First-principles data

## BHCl₂ on Mo(111)
optB88-vdW//rev-vdW-DF2 results
remark: the same calculation in rev-vdW-DF2 missed its lab check on binding energies
harmonic free energy of adsorption at 10 Pa (200 °C): -1.25 eV
harmonic free energy of adsorption at 10 Pa (300 °C): -1.00 eV
harmonic free energy of adsorption at 10 Pa (400 °C): -0.75 eV